Calculated properties

Calculations on Cu$_8$MnAl$_{15}$O$_{32}$ (space group C2/m) with r2SCAN+U yield a bulk modulus K of 203 GPa.
Calculations on inverse spinel nickel ferrite (space group Imma) with r2SCAN+rVV10 yield a magnetic moment of 0.29 μ_B/atom. In the lab, NiFe2O4 (spinel, Fd-3m) shows a saturation moment per atom of 0.343 μB.